Q: What does PBEsol give for Al2CoCu (P4/mmm, no. 123)?
A: The density of states within about 0.4 eV of the Fermi level is 0.442 states/eV per atom.

Q: What does PBE give for the neutral point defect Cu_Al in Ru2CoCuAl8 (P4/mmm, no. 123) (24-site supercell)?
A: The density of states within about 0.4 eV of the Fermi level is 0.388 states/eV per atom.

Task: estimate the PBE+D3(BJ) result for a neutral H interstitial in TaSnS4 (P-3m1) (24-atom cell).
Answer: density of states within about 0.4 eV of the Fermi level 0.240 states/eV per atom

Task: estimate the PBE+SOC result for the (11-20) surface of GaSe (P63/mmc) (3.8 Å film).
Answer: density of states within about 0.4 eV of the Fermi level 0.421 states/eV per atom

Q: What does LDA give for the point defect Zr_Hf in HfNbC2 (P4/mmm, no. 123) (substituted fraction x = 1/8)?
A: The density of states within about 0.4 eV of the Fermi level is 0.288 states/eV per atom.

Task: estimate the PBE+D3(BJ) result for the neutral point defect V_Se (next to 3 Ti) in TiSnSe4 (P-3m1, no. 164) (24-site supercell).
Answer: density of states within about 0.4 eV of the Fermi level 0.386 states/eV per atom

Q: What does PBE give for LaY3Al8 (P-4m2, no. 115)?
A: The density of states within about 0.4 eV of the Fermi level is 0.530 states/eV per atom.

Q: What does PBE give for the point defect In_Ge in WGeSi (I4mm, no. 107) (substituted fraction x = 1/9)?
A: The density of states within about 0.4 eV of the Fermi level is 0.220 states/eV per atom.

Task: estimate the MS2 result for the point defect Au_Co (site 1 of 4) in Fe3Co4Ni5 (Pmm2, no. 25) (25% Au doping).
Answer: density of states within about 0.4 eV of the Fermi level 0.569 states/eV per atom, spin polarisation near the Fermi level -41.64 %, net spin moment of the cell 17.11 μB and largest spin moment on one atom 3.052 μB

Task: estimate the PBEsol result for Ca4Li5Al3 (P2/m, no. 10).
Answer: density of states within about 0.4 eV of the Fermi level 0.595 states/eV per atom

Task: estimate the PBEsol result for TiNbMoSi6 (P2, no. 3).
Answer: density of states within about 0.4 eV of the Fermi level 0.329 states/eV per atom

Task: estimate the PBE result for the neutral point defect V_S (next to 2 Nb and 1 W) in a sheet of NbWS4 (36-site supercell).
Answer: density of states within about 0.4 eV of the Fermi level 0.457 states/eV per atom